DFT results

Crystal & System & Functional & Remark & Enthalpy change from the free reactants at 298 K [kJ mol⁻¹] \\
\hline
pre-reaction complex of the gas-phase oxidative addition W(CO)$_{5}$ + HCl → WHCl(CO)$_{5}$ & multiplicity = 1 & PBE0-D3(BJ)//ωB97X-D3(BJ) & not checked against measurements & -62.3 \\
pre-reaction complex for the gas-phase abstraction reaction AlH(CH$_{3}$)$_{2}$ + H → AlH(CH$_{2}$)(CH$_{3}$) + H$_{2}$ & spin multiplicity 2 & ωB97M-V//ωB97X-D3(BJ) & not checked against measurements & -39.3 \\
intermediate of the gas-phase ligand exchange Ir(Me-amd)(CO)2 + BH3 → IrH(CO)2 + BH2N(C(CH3)(NCH3))(CH3) & singlet, with both the old and the new bonds; Me-amd: N,N'-dimethylacetamidinate & ωB97M-V//ωB97X-D3(BJ) & not checked against measurements & -226.9 \\
an intermediate of the gas-phase ligand exchange InCp + AlH3 → InH + AlH2Cp & singlet, with both the old and the new bonds & PBE0-D3(BJ)//ωB97X-D3(BJ) & not checked against measurements & -63.3 \\
an intermediate of the gas-phase reaction Al(CH3CH(CH3)O)(CH3)2 + Si(NH2)(OSiH3)3 → Al(CH3)2(NH2) + Si(OSiH3)3(OCH(CH3)2) & singlet, with both the old and the new bonds; second reactant: a molecular model of an amino group on oxide; surface modeled: silicon oxynitride & PW6B95-D3(BJ)//ωB97X-D3(BJ) & not checked against measurements & -119.4 \\
the reactant complex of the gas-phase abstraction Ir(acac)(CO)2 + H → Ir(CH3C(O)CHC(CH2)O)(CO)2 + H2 & doublet; acac: acetylacetonate & r²SCAN-D4//ωB97X-D3(BJ) & not checked against measurements & -124.3 \\
product complex for the gas-phase ligand-exchange reaction RhCl(CO)$_{2}$ + AlH$_{3}$ → RhH(CO)$_{2}$ + AlH$_{2}$Cl & multiplicity = 1 & r²SCAN-D4//ωB97X-D3(BJ) & not checked against measurements & -279.2 \\
product complex for the gas-phase ligand-exchange reaction MoCl$_{5}$ + BH$_{3}$ → MoHCl$_{4}$ + BH$_{2}$Cl & spin multiplicity 2 & r²SCAN-D4//ωB97X-D3(BJ) (ωB97X-V for some structures) & not checked against measurements & -82.7 \\
product adduct in the gas-phase ligand-exchange reaction of TiI4 with Al(C2H5)3 to give Ti(C2H5)I3 and Al(C2H5)2I & singlet & ωB97M-V//ωB97X-D3(BJ) & not checked against measurements & -94.4 \\
product complex for the gas-phase ligand-exchange reaction Ga(CH$_{3}$)$_{3}$ + Zn(C$_{2}$H$_{5}$)$_{2}$ → Ga(C$_{2}$H$_{5}$)(CH$_{3}$)$_{2}$ + Zn(C$_{2}$H$_{5}$)(CH$_{3}$) & multiplicity = 1 & ωB97M-V//ωB97X-D3(BJ) & not checked against measurements & -32.2 \\
pre-reaction complex of the gas-phase reaction MoCl$_{5}$ + HOSiH$_{2}$OSiH$_{2}$OH → Mo(OSiH$_{2}$OSiH$_{2}$OH)Cl$_{4}$ + HCl & doublet; path: proton relay through the neighboring OH; second reactant: a molecular model of a pair of neighbouring silanols; surface modeled: silica & r²SCAN-D4//ωB97X-D3(BJ) & not checked against measurements & -66.7 \\
product complex for the gas-phase ligand-exchange reaction MoO$_{2}$Cl$_{2}$ + SiH(CH$_{3}$)$_{3}$ → MoH(O)$_{2}$Cl + SiCl(CH$_{3}$)$_{3}$ & multiplicity = 1 & ωB97M-V//ωB97X-D3(BJ) & not checked against measurements & -18.6 \\
intermediate in the gas-phase formation of RhH(SiH3)Cl(PF3) from RhCl(PF3) and SiH4 via oxidative addition & triplet, with both the old and the new bonds & r²SCAN-D4//ωB97X-D3(BJ) & not checked against measurements & -86.5 \\
encounter complex of TaI$_{5}$ and SiF$_{2}$ preceding the gas-phase insertion that yields Ta(SiF$_{2}$I)I$_{4}$ & multiplicity = 1 & PW6B95-D3(BJ)//ωB97X-D3(BJ) & not checked against measurements & -45.2 \\
intermediate of the gas-phase silylation Ir(acac)(CO)2 + SiH2Cl2 → Ir(SiHCl2)(CO)2 + Hacac & singlet, whose only reacting bonds are the old Ir-O and the new Ir-Si; Hacac: acetylacetone (enol), acac: acetylacetonate & PW6B95-D3(BJ)//ωB97X-D3(BJ) & not checked against measurements & -40.9 \\
pre-reaction complex of the gas-phase protolysis TiF$_{4}$ + (CH$_{3}$)$_{3}$CNH$_{2}$ → Ti((CH$_{3}$)$_{3}$CNH)F$_{3}$ + HF & multiplicity = 1 & ωB97M-V//ωB97X-D3(BJ) & not checked against measurements & -82.9 \\